[r2SCAN meta-GGA] niobium(IV) carbide [Fm-3m], interstitial gold diffusion: net Bader charge of the Au atom in the transition state = -0.26 e, μ(Au) at the transition state = 0 μB, defect relaxation volume in the saddle-point configuration = 28.6 Å^3, shortest Au-C interatomic distance at the saddle point = 1.97 Å, shortest Au-Nb interatomic distance at the saddle point = 2.33 Å
[r2SCAN meta-GGA] niobium mononitride [P-6m2], gold incorporated on the nitrogen sublattice: Bader charge on Au = -1.00 e, atomic magnetic moment of gold = 0.13 μB, relaxation volume = 18.9 Å^3, shortest Au-Nb interatomic distance = 2.43 Å, shortest Au-N interatomic distance = 2.95 Å
[r2SCAN meta-GGA] Au atom dissolved interstitially in amorphous SiO2, charge +3, mean over cells' lowest sites (remark: a learned potential made the glass; charge or spin leaves the guest in some cells; an electronic state is unsure): Bader charge on the Au atom = 1.17 e, N↑ − N↓ = 0.5 μB
[r2SCAN meta-GGA] OsAl [Pm-3m], gold diffusion via vacancies, on Os's site, paired with a vacancy of Os: Bader charge of Au in the lowest-energy configuration = -1.70 e, magnetic moment of Au in the lowest-energy state = 0 μB, ΔV_rel (ground state) = 1.9 Å^3, shortest Au-Al distance in the lowest-energy state = 2.68 Å, shortest Au-Os distance in the lowest-energy state = 2.96 Å
[r2SCAN meta-GGA] molybdenum phosphide [P-6m2], gold incorporated on the phosphorus sublattice: Bader charge on Au = -0.79 e, atomic magnetic moment of gold = 0 μB, relaxation volume = 8.1 Å^3, shortest Au-Mo interatomic distance = 2.60 Å, shortest Au-P interatomic distance = 3.10 Å
[r2SCAN meta-GGA] zirconium disilicide [Cmcm], interstitial gold diffusion, axes c < a < b: Bader charge of Au in the lowest-energy configuration = -2.11 e, magnetic moment of Au in the lowest-energy state = 0 μB, ΔV_rel (ground state) = 22.2 Å^3, shortest Au-Si distance in the lowest-energy state = 2.38 Å, shortest Au-Zr distance in the lowest-energy state = 2.93 Å